DFT results

Crystal	System	Functional	Remark	Result
(0001)-oriented wurtzite AlN between short-circuited nitrogen-terminated HfN(111) electrodes	8 cation planes thick, rock-salt HfN strained to fit the film, abrupt single-domain model, at the interface that the polarization points toward	r2SCAN+rVV10	not checked against measurements	area-normalised count of contacts from film aluminum to electrode nitrogen 12.0 per nm²; minimum distance between Al in the film and N in the electrode 1.87 Å; average Al(film)–N(electrode) bond length 1.87 Å; area-normalised count of contacts from film aluminum to electrode hafnium 36.0 per nm²; minimum distance between Al in the film and Hf in the electrode 3.46 Å; average Al(film)–Hf(electrode) bond length 3.47 Å
short-circuited WN(0001)/Al₀.₆₇Sc₀.₃₃N(0001)/WN(0001) capacitor with a wurtzite film and N-terminated electrodes	8 cation planes thick, ordered alloy with zigzag chains of the rarer cation, NiAs-type WN strained to fit the film, abrupt single-domain model, at the interface that the polarization points toward	r2SCAN+rVV10	not checked against measurements; an electrode reconstructed	area-normalised count of contacts from film aluminum to electrode nitrogen 7.2 per nm²; minimum distance between Al in the film and N in the electrode 2.04 Å; average Al(film)–N(electrode) bond length 2.05 Å; area-normalised count of contacts from film scandium to electrode nitrogen 7.2 per nm²; minimum distance between Sc in the film and N in the electrode 2.28 Å; average Sc(film)–N(electrode) bond length 2.31 Å